DFT results

1. cubic Ru$_{2}$VIn(100) slab (space group #225): r2SCAN meta-GGA work function Φ 3.71 eV
2. hexagonal Er$_{2}$FeIr$_{3}$(0001) slab (space group #194): r2SCAN meta-GGA work function Φ 2.91 eV
3. tetragonal ZrTaN(110) slab (space group #129): r2SCAN meta-GGA work function Φ 3.82 eV
4. orthorhombic CaCu$_{2}$Si(101) slab (space group #62): r2SCAN meta-GGA work function Φ 2.58 eV
5. tetragonal LiPb$_{3}$(112) slab (space group #139): r2SCAN meta-GGA work function Φ 3.76 eV
6. cubic perovskite BaNbO3 (space group Pm-3m), (100) surface: r²SCAN+rVV10 work function Φ 1.96 eV
7. rhombohedral SmGeO(10-14) slab (space group #166): r2SCAN meta-GGA work function Φ 3.66 eV
8. rhombohedral Y$_{3}$Cu$_{2}$Al$_{7}$(10-11) slab (space group #166): r2SCAN meta-GGA work function Φ 3.28 eV
9. hexagonal Mn$_{3}$Fe$_{2}$Si$_{3}$(0001) slab (space group #193): r2SCAN meta-GGA work function Φ 4.03 eV
10. NaZnGe (space group P21/c), (10-2) surface: r2SCAN meta-GGA work function Φ 2.88 eV
11. monoclinic MnNi$_{3}$Ga(001) slab (space group #15): r2SCAN meta-GGA work function Φ 4.77 eV
12. ZrGeSi (space group Cmcm), (130) surface: r2SCAN meta-GGA work function Φ 4.19 eV
13. AuCu3-type LaPd$_{3}$(211) slab: r2SCAN meta-GGA work function Φ 3.44 eV
14. hexagonal CaSmGa(10-11) slab (space group #194): r2SCAN meta-GGA work function Φ 2.63 eV
15. hexagonal V$_{5}$Si$_{3}$N(11-22) slab (space group #193): r2SCAN meta-GGA work function Φ 4.38 eV
16. hexagonal Zr$_{4}$TlC$_{3}$(10-10) slab (space group #194): r2SCAN meta-GGA work function Φ 3.53 eV